Computed values

formula	symmetry	system	functional	remark	result	observed
InAlB2As4	Pmm2, no. 25	keeping the InAlB2P4 lattice	evGW@r²SCAN	-	theoretical min. direct gap 0.822 eV	-
Sr2NiO2F2	I4/mmm, no. 139	-	HSE	doubtful	theoretical min. direct gap 2.510 eV	-
2H-YCuO2	-	+1.6% [0001] uniaxial strain, lateral dimensions fixed	HSE	-	theoretical min. direct gap 4.111 eV; ΔE vs. the undeformed cell 3.413 meV/atom; axial stress under uniaxial loading (tensile positive) 4.412 GPa	-
α-Sb2Te3	-	-1.6% strain applied along the [1-100] axis	HSE06+D3(BJ)	doubtful: the gap is so narrow that the bands may be crossed or inverted	theoretical min. direct gap 0.111 eV	-
ScAlO3	R32	-	MS1	-	theoretical min. direct gap 5.105 eV	-
SrCa2NAs	P4/mmm	-	DFT-LDA	-	theoretical min. direct gap 0.196 eV	-
Mg2OS	Cm, no. 8	-	evGW0@r²SCAN	-	theoretical min. direct gap 4.458 eV	-
potassium telluride (K2Te5)	C2/m, no. 12	-	HSE	-	theoretical min. direct gap 0.988 eV	-
GaBrI2	Cm, no. 8	-	BEEF-vdW	-	theoretical min. direct gap 1.658 eV	-
ordered PbS0.75Te0.25	C2/m, no. 12	-	rSCAN	-	theoretical min. direct gap 0.819 eV	-
cesium gold fluoride (CsAuF6)	R-3, no. 148	-2% biaxial strain parallel to (10-10)	HSE	-	theoretical min. direct gap 4.516 eV	-
MgCdHg2Se4	I-42m	+0.8% uniaxial strain along [100]	evGW0@r²SCAN	-	theoretical min. direct gap 0.977 eV	-
Cs2NaLiZn2Se4	C222	-	evGW0@PBEsol	-	theoretical min. direct gap 3.084 eV	-
Pt3HgO6	Cmmm	-	GGA-PBEsol	-	theoretical min. direct gap 0.285 eV	-
magnesium cadmium sulfide (MgCd5S6)	Cm, no. 8	-1.2% biaxial strain parallel to (010)	DD-RSH-CAM	-	theoretical min. direct gap 3.032 eV	-
K4H2O2BrCl	Pm	-	r²SCAN	-	theoretical min. direct gap 4.354 eV	-
FeSbS	P2_1/c, no. 14	-	mTASK	-	theoretical min. direct gap 1.034 eV	-
zinc-blende GaN	-	+0.75% strain applied along the [111] axis	TM	-	theoretical min. direct gap 1.675 eV	unstrained GaN (zincblende, F-43m): band gap 3.3 eV (0 K)
Cu2CdSiSe4	Pmn21	-	SCAN0	-	theoretical min. direct gap 2.449 eV	-
zinc oxide (ZnO)	P3m1, no. 156	-	HSE	-	theoretical min. direct gap 2.421 eV	ZnO (P63mc): band gap 3.37 eV (300 K)
HgZn4SSe4	R3m	-	GGA-PBEsol	-	theoretical min. direct gap 0.203 eV	-
barium lanthanum tin oxide (BaLa2SnO6)	R3, no. 146	-1.5% strain applied along the [0001] axis	GGA-PBEsol	-	theoretical min. direct gap 3.481 eV	-
rhodium arsenide (RhAs2)	P2_1/c, no. 14	-	HSE	-	theoretical min. direct gap 0.774 eV	optical gap 1.15 eV (300 K, direct)
CdGePSb	I2_12_12_1, no. 24	keeping the CdGePAs lattice	LC-ωPBE	-	theoretical min. direct gap 5.063 eV	-